Computed values

diamond cubic Si, substitutional cadmium (Cd(Si)), N↑ − N↓ equivalent to 2 μB at q = 0 and 1 μB at q = -1; DD-r2SCAN (remark: the spin is unsure); ΔQ in the one-dimensional configuration coordinate diagram (0/-1) 1.57 amu^½ Å; peak atomic displacement for the 0/-1 charge-state pair 0.08 Å
sapphire (Al₂O₃), substitutional vanadium on the aluminum site, N↑ − N↓ equivalent to 2 μB at q = 0 and 3 μB at q = -1; HSE06; ΔQ in the one-dimensional configuration coordinate diagram (0/-1) 0.97 amu^½ Å; peak atomic displacement for the 0/-1 charge-state pair 0.08 Å